Boltzmann equation in r²SCAN+U gives Mn2FeCr3O8 (R-3m) (temperature: 300) (remark: without scattering by spins) a mean lattice thermal conductivity at 300 K by the Boltzmann equation in r2SCAN+U of 26.16 W/(m K), a lattice thermal conductivity in its worst direction at 300 K by the Boltzmann equation in r2SCAN+U of 26.15 W/(m K) and a ratio of the best direction's lattice thermal conductivity to the worst's at 300 K by the Boltzmann equation in r2SCAN+U of 1.00.